Ca8MnGe7O24 (P-1) by r2SCANh -> E_form -2.5 eV/atom
Gd₈IrLu₇O₂₄ (P1̄) by HSE06 hybrid DFT -> E_form -3.4 eV/atom
I₂Nd₂Si (R3̄m) by HSE06+D3 -> E_form -1.3 eV/atom
Bi₂Cl₃Cs₃I₆ (P3̄m1) by r2SCAN+rVV10 -> E_form -1.3 eV/atom
SeZn by HSE06+D3 -> E_form -0.8 eV/atom; vs experiment: formation enthalpy = -0.8457 eV/atom (298 K)
AsO₇Sc₃ (R3m) by HSE06 hybrid DFT -> E_form -2.9 eV/atom
ScZnGa2 (P4/mmm) by DFT-LDA -> E_form -0.5 eV/atom
Co₃Ni₅ (P2/m) by r2SCAN meta-GGA -> E_form 0.0 eV/atom
Ca₂₄GeO₃₂Ti₃ (Pm3̄m) by r2SCANh -> E_form -3.2 eV/atom
Sc6FeAs2 (P-62m) by r2SCAN meta-GGA -> E_form -0.7 eV/atom
Al₃₅As₃₆Ni (P3̄m1) by r2SCAN meta-GGA -> E_form -0.3 eV/atom
Au₅Cu₃ (P4/mmm) by r2SCAN meta-GGA -> E_form 0.0 eV/atom